La2Pd3P4 (P-4m2, No. 115); r²SCAN; interband ε2 (0.5 eV): 22; interband ε2 (0.75 eV): 22; interband ε2 (1 eV): 14; interband ε2 (1.25 eV): 15; interband ε2 (1.5 eV): 12; interband ε2 (2 eV): 11